The band of the symmetric N-H stretch of weakly hydrogen-bonded NH2 bonded to N (mixed with the N-H stretch of NH bonded to Mo and N; one mode per cell) at the reacting site after the step O-MoCl4* + N2H4 → O-MoCl3(NHNH2)* + HCl (earlier: MoCl5 binds at O-H and loses Cl as HCl) on (101) surface of α-cristobalite SiO2 with 4.9 Q³ silanols/nm² (simulation cell of 1.6 nm²) was studied in r2SCAN+rVV10 (remark: such values missed their lab check in r2SCAN+rVV10; the product may have lower forms; rough for a hydrogen-bonded group), where its anharmonic wavenumber (Morse estimate) equals 3261 cm-1.
Within DFT-PBEsol, O diffusion along the Σ5 (001) twist grain boundary in bcc Mo (remark: the same calculation in r2SCAN missed its lab check; the path in the bulk is nearly flat, and its top is unsure) is found to have an activation energy in the easiest direction minus the bulk's of 0.95 eV and an activation energy in the easiest direction minus the bulk's, plus the segregation energy of -1.63 eV.
Co at the Σ3(112)[1-10] symmetric tilt GB in fcc Ir (solute coverage 1.38 atoms/nm²) was studied in DFT-PBEsol (remark: the same calculation in r2SCAN missed its lab check), where its segregation energy from its most stable site in bulk Ir (negative if bound) (most stable site) equals -0.11 eV.
Within HISS, a near-interface H-decorated C_Si defect in the polar-face SiO2/4H-SiC stack (1.4 Å deep in 4H-SiC, interface 2, C-face (000-1) 4H-SiC/SiO2) (remark: one site in one model; includes a wider rearrangement of the stack; its depth differs with its charge; not checked against measurements) is found to have a binding energy (positive if bound) relative to a free H atom (charge +2 before and after) of 1.81 eV and a binding energy (positive if bound) relative to a free H atom (Fermi level at the VBM of 4H-SiC) of 3.19 eV.
interstitial hydrogen close to the interface of m-ZrO2(001) with amorphous SiO2 (host a-SiO2, depth from interface 1: 1.5 Å, bonded neighbors: 1 O at q = +1, 1 Si at q = -1) was studied in DFT-HSE06 (remark: one site in one model; the H stays a proton, with its electrons on the stack's own atoms; this method missed its lab check), where its isotropic Zr-91 hyperfine coupling of the atom with the most spin (charge state 0) equals 61.8 MHz.
the reaction cyclo[CH2CH2CH2CHCHCH]* → chd* + H* on Si-terminated hexagonal MoSi2(10-11) (chd: 1,3-cyclohexadiene) was studied in harmonic transition-state theory on optB88-vdW//rev-vdW-DF2 (remark: the same calculation in rev-vdW-DF2 missed its lab check on barriers), where its log10 of the forward rate constant in s⁻¹ (200 °C) equals 3.2, its log10 of the forward rate constant in s⁻¹ (300 °C) equals 4.8, its log10 of the forward rate constant in s⁻¹ (400 °C) equals 5.9 and its log10 of the backward rate constant in s⁻¹ (300 °C, per site at unit coverages) equals 3.2.
Cu_i–Sc_Hf in monoclinic HfO2 (charge +1, spin 1/2, about C1 symmetry, nucleus: O with 1 Cu at 1.91 Å, 2 Hf at 2.11 to 2.18 Å and 1 Sc at 2.21 Å, 1.91 Å from the atom with the most spin) was studied in DD-PBE0 on HSE06 geometries, where its isotropic ¹⁷O hyperfine coupling a equals -41.1 MHz, its axial ¹⁷O hyperfine coupling b (A∥ = a + 2b) equals -16.1 MHz, its quadrupole coupling eQVzz/h of ¹⁷O equals -3.47 MHz and its net spin on the atom (in its Voronoi cell) equals 0.090 electrons.
Within PBEsol ΔSCF on r2SCAN+rVV10 geometries, a surface Si atom (bonded to 3 Si, and to C of the adsorbate; 1.8 Å below the adsorbate-free surface's top heavy atom) beside reacted AlHMe2 (split into CH4AlCl (with Cl from the slab, on Cl) and CH3 (on Si)) on silicon (100) surface in the 2×1 reconstruction with one chlorine atom bonded to each dimer atom (coverage = 0.85/nm2) (remark: its lab check passed, but had no case like this; other products may be lower) is found to have a core-level Si 2p3/2 binding energy (from the vacuum level of the adsorbate-free surface, calibrated to one measured line) of 105.26 eV and a core-level Si 2p3/2 binding-energy shift (relative to the substrate's own line) of 0.25 eV.
Si interstitial at the C core of the vacancy-type Frank partial in SiC [P63mc] (polytype 4H, Burgers vector b = 1/4[0001], line sense ⟨11-20⟩, fault lying in (0001), best core structure located, defects 12.3 Å apart along the core) was studied in HSE06 on r2SCAN geometries (remark: the same calculation in r2SCAN missed its lab check in Si; may include the metastable core's own relaxation), where its binding energy to the dislocation (positive if they attract, Fermi level 0.74 eV above the valence band) equals 6.60 eV and its binding energy to the dislocation (positive if they attract, Fermi level 2.27 eV above the valence band) equals 8.24 eV.
Within r2SCAN on r2SCAN+rVV10 geometries, a vacuum-separated ZrO2 (211) slab containing 5 cation planes and constructed from the antipolar orthorhombic structure (space group Pbca) (indexing cell 10.1 Å × 5.3 Å × 5.1 Å, HF uptake of 3 per 91 Å² per side) (remark: not checked against measurements; sensitive to the arrangement of H) is found to have a magnitude of the difference between its faces' vacuum levels of 0.00 eV.
Within PBEsol on r2SCAN+rVV10 geometries, a (111)-oriented rock-salt MgO/ZnO superlattice (space group R-3m, 2 then 2 cation planes repeated, stress-free, pseudocubic axes c ≥ b ≥ a) (remark: this method missed its lab check) is found to have an optical permittivity along a of 4.08, an optical permittivity along b of 4.08 and an optical permittivity along c of 4.08.
the decomposition of surface-bound CH3CH2I to surface-bound CH2CH2I and H on Ru(0001) with 2.9 coadsorbed PF3 per nm² (A = 1.02 nm²) was studied in harmonic transition-state theory on optB88-vdW//rev-vdW-DF2 (remark: the same calculation in rev-vdW-DF2 missed its lab check on clean surfaces' barriers), where its log10 of the forward rate constant in s⁻¹ (200 °C) equals 2.5, its log10 of the forward rate constant in s⁻¹ (300 °C) equals 4.2 and its log10 of the forward rate constant in s⁻¹ (400 °C) equals 5.4.
Within PBEsol ΔSCF on r2SCAN+rVV10 geometries, a C atom (in C4H10Ga; bonded to 3 H and C; one of 2 alike) of reacted GaEt3 (split into C4H10Ga (on O) and C2H5 (on Zn)) on hydroxylated (0001) slab of wurtzite ZnO (bridging OH: 5.6 nm⁻²) (coverage = 0.92/nm2) (remark: its lab check passed, but had no case like this; the slab has an unscreened polarization field; the slab's own field lowers the top's lines by roughly 0.2 eV against the substrate's; other products may be lower) is found to have a core-level C 1s binding energy (from the vacuum level of the adsorbate-free surface, calibrated to one measured line) of 288.04 eV.
An In atom (bonded to 6 O at 2.05 to 2.38 Å) in a-InGaZnO (In:Ga:Zn = 3:1:1) (pristine, quenched model 8) was studied in HSE06 on r2SCAN geometries (remark: such values missed their lab check, which had only other elements; a learned potential made the glass), where its quadrupole coupling C_Q of ¹¹⁵In equals 193 MHz.
S on N's site next to Zn on Al's site in wurtzite AlN [P63mc] (charge +1, spin 1/2, about Cs symmetry, nucleus: S with 3 Al at 2.19 to 2.27 Å and 1 Zn at 2.23 Å, part of the defect, 3.22 Å from the atom with the most spin) was studied in PBEsol on HSE06 geometries (remark: the isotropic part lacks core polarization), where its isotropic ³³S hyperfine coupling a equals 1.17 MHz and its axial ³³S hyperfine coupling b (A∥ = a + 2b) equals 4.56 MHz.
the gas-phase ligand exchange BCl2CH3 + Al(CH3)3 → BCl(CH3)2 + Al(CH3)2Cl was studied in transition-state theory with Eckart tunneling on ωB97M-V//ωB97X-D3(BJ) (remark: not checked against measurements; overstated, as the saddle lies below the reactants), where its log10 of the reaction probability per collision (100 °C, high-pressure limit) equals -5.2, its log10 of the reaction probability per collision (200 °C, high-pressure limit) equals -5.3, its log10 of the reaction probability per collision (300 °C, high-pressure limit) equals -5.3 and its log10 of the reaction probability per collision (400 °C, high-pressure limit) equals -5.2.
an N(Si)2(Ga) dangling-bond defect near the interfaces of Si3N4 with the polar faces of Al0.25Ga0.75N (interface 1, a-Si3N4 on the metal face of Al0.25Ga0.75N(0001), 1.3 Å into the Si3N4) was studied in DFT-HSE06 (remark: one site in one model; the carrier is trapped on other atoms nearby; this method missed its lab check), where its transition level above valence band of Al0.25Ga0.75N (0/-1) equals 1.27 eV, its transition level below conduction band of Al0.25Ga0.75N (0/-1) equals 2.45 eV, its transition level above valence band of amorphous Si3N4 (0/-1) equals 0.59 eV and its transition level below conduction band of amorphous Si3N4 (0/-1) equals 3.86 eV.
gaseous CrF4 (name: chromium tetrafluoride) was studied in G0W0@ωB97X-D3(BJ)//ωB97X-D3(BJ) (remark: not checked against measurements), where its binding energy of occupied level 1 (counted from the highest, with levels of like energy grouped) equals 12.8 eV, its binding energy of occupied level 2 (counted from the highest, with levels of like energy grouped) equals 15.5 eV, its binding energy of occupied level 3 (counted from the highest, with levels of like energy grouped) equals 15.8 eV, its binding energy of occupied level 4 (counted from the highest, with levels of like energy grouped) equals 16.5 eV, its binding energy of occupied level 5 (counted from the highest, with levels of like energy grouped) equals 17.1 eV and its binding energy of occupied level 6 (counted from the highest, with levels of like energy grouped) equals 17.6 eV.
Within PBEsol ΔSCF on HSE06 geometries, an added Br atom (bonded to 1 Si at 2.20 Å; 2.7 Å into the amorphous SiO2 from the interface) at a Si dangling bond (backed by three O) with added Br (charge 0; 2.9 Å into the amorphous SiO2 from the interface) in a stack of Si(001) with an overlayer of SiO2 (remark: atoms' shifts narrowly missed their lab check; one small model of the interface) is found to have a core-level Br 3d5/2 binding energy (from the valence band maximum of Si, calibrated to one measured line) of 70.22 eV.
Within DFT-r2SCAN, an O atom (bonded to 1 Ga and 3 Zn; 3.14 Å from the defect) at an O vacancy holding two H (charge +2; as one H on metal and a hydroxyl; the missing O was bonded to 1 Ga and 3 Zn; nearest metals Zn at 1.7 Å, Zn at 2.0 Å, Zn at 2.9 Å, Ga at 3.0 Å and Zn at 3.1 Å) in amorphous Ga-Zn-O with Ga:Zn = 1:2 (remark: such values missed their lab check; a learned potential made the glass; includes a lasting rearrangement of the glass) is found to have a quadrupole coupling C_Q of ¹⁷O of -3.06 MHz and a field-gradient asymmetry η of 0.36.
Within r2SCAN+rVV10 on rev-vdW-DF2 geometries, an ordered monolayer of the amine C6H7N (R-NH2 → RNH2*, R = phenyl) on clean h-La2O3(0001) surface (packing density 4.99 molecules/nm², 2 per supercell) (remark: not checked against measurements) is found to have a reaction energy per molecule (from the uncoated surface and the gas, negative if favourable) of -0.90 eV.
An ordered alloy formed by replacing 1 out of every 16 W atoms with Os in W [Im-3m] (W15Os cell in Pm-3m, no net charge) was studied in DFT-PBEsol, where its mean lattice constant a (of the host's cell) equals 3.147 Å.
In–N bond cleavage in InF2(H2O)-NHIn(OH)2(H2O) (a cluster model of InN) by OH⁻ in aqueous solution (1 M etchant, +3 explicit H2O, hydrolytic cleavage) was studied in ωB97M-V/SMD//B3LYP-D4 (remark: this method missed its lab check; includes the metal's uptake of water; the metal may hold too few waters; forms with a further bridge, which can be much lower, were left out), where its Gibbs energy of the reactant complex relative to the separated reactants (25 °C) equals -75.9 kJ/mol, its Gibbs energy of the transition state relative to the separated reactants (In-N breaks, 25 °C) equals -13.0 kJ/mol and its Gibbs energy of the product complex relative to the separated reactants (25 °C) equals -85.3 kJ/mol.
Within r2SCAN+rVV10, a shorted capacitor of tetragonal (P4mm) PbZr0.5Ti0.5O3 (001) between Rh(001) electrodes (16 cation planes thick, ending in (Zr,Ti)O2 below and PbO above, ordered alloy, fcc Rh strained to fit the film, single domain) (remark: not checked against measurements; the electrode is strained by up to 6.0%; an interface reacted; such voltages were far off in lab checks, mostly with the wrong sign) is found to have a built-in voltage (top electron barrier minus bottom, at zero displacement field) of 0.08 V.
the reactant complex of the gas-phase ligand exchange TiCpCl3 + Al(CH3)3 → Ti(CH3)Cl3 + Al(CH3)2Cp (in the singlet electronic state) was studied in PW6B95-D3(BJ)//ωB97X-D3(BJ) (remark: not checked against measurements), where its enthalpy at 298 K relative to the separated reactants equals -41.3 kJ/mol.
Within r2SCAN+rVV10, MeOH adsorbed on fluorinated α-Al2O3(0001), with 5.1 terminal F and 5.1 bridging F per nm² (0.73 intact molecules per nm²) (remark: a bond of the surface opens) is found to have a deformation energy of the surface of 1.07 eV, a deformation energy of the adsorbate of 0.06 eV, an interaction energy of the deformed adsorbate and surface of -2.75 eV, a nonlocal dispersion term of the adsorption energy of -0.19 eV, a zero-point energy change on adsorption of 0.09 eV and a highest harmonic wavenumber of the adsorbate of 3480 cm-1.
Within DFT-HSE06, the P21/c monoclinic phase of Hf0.5Zr0.5O2 with C dopants at 3.12% of anion sites and charge-neutralizing O vacancies at 3.12% of sites (zero external stress, random alloy modelled by one Hf16Zr16C2O60 SQS) (remark: not checked against measurements) is found to have a shortest edge of the pseudocubic cell of 5.146 Å, a middle edge of the pseudocubic cell of 5.202 Å and a longest edge of the pseudocubic cell of 5.315 Å.
Within DFT-r2SCAN, an O atom (neighbours Ga at 1.96 Å (which has 4 O), In at 2.09 Å (5 O), In at 2.17 Å (5 O), Zn at 2.25 Å (5 O); 1.8 Å from the defect) at an O vacancy (charge +2; the missing O was bonded to 2 In and 1 Ga; nearest metals In at 2.0 Å, Ga at 2.1 Å, Ga at 2.5 Å, In at 2.7 Å and Ga at 3.3 Å) in a-InGaZnO4 cooled at a rate of 3 × 10¹² K/s (remark: not checked against measurements; a learned potential made the glass; without the cell's charged background, about 0.2 eV higher per unit of positive charge; with the core hole its sign may differ) is found to have an initial-state O 1s binding-energy shift (relative to its element's mean in the defect-free film) of 0.66 eV and an initial-state O 1s binding-energy shift (relative to the same atom without the defect) of 0.89 eV.
Within DFT-r2SCAN, cleavage through a sheet of Hf on Rh sites in the (111) plane of Rh [Fm-3m] (4.0 Hf per nm² or 1 per 4 primitive cells of the plane, neutral cell, cut between atomic planes 2.19 Å apart, with Hf in the crystal before cleaving) (remark: r2SCAN probably overstates the clean faces' magnetism) is found to have a Bader charge of Hf of 1.74 e, a shortest Hf-Rh distance of 2.687 Å and an expansion normal to the sheet of 0.14 Å.
a single adsorbed iridium atom on (111)-oriented gold strained 1.5% in biaxial tension was studied in transition-state theory on r2SCAN+rVV10 (remark: not checked against measurements; functionals disagree on its spin), where its rate per path of hopping in the easiest direction (25 °C) equals 2.4e+10 s⁻¹ and its rate per path of hopping in the easiest direction (100 °C) equals 6.1e+10 s⁻¹.
Within DFT-r2SCAN, Ga on Hf's site near the interface of amorphous HfO2 on amorphous InGaZn4O7 (1.0 Å into the amorphous HfO2 from interface 1, at a site bonded to 7 O) (remark: one site in one model; shallow levels aren't counted; includes a wider rearrangement of the stack) is found to have a stable charge with the Fermi level at the VBM of amorphous InGaZn4O7 of 1 e and a stable charge with the Fermi level at the CBM of amorphous InGaZn4O7 of -1 e.
Within DFT-HSE06, Mg_Ga–Be_Ga in wurtzite GaN (overall spin moment 1 μB when the defect charge is +1, 0 μB when it is 0) (remark: one charge is never the lowest (negative U); the spin is unsure; such values missed their lab check) is found to have an effective phonon energy (charge +1, along the +1/0 configuration coordinate) of 50 meV, a relaxation energy (charge 0, from the geometry of charge +1) of 1.14 eV, a Huang Rhys factor (charge 0, from the geometry of charge +1) of 24, an effective phonon energy (charge 0, along the +1/0 configuration coordinate) of 44 meV and an emission width at 0 K (electron capture at charge +1) of 0.57 eV.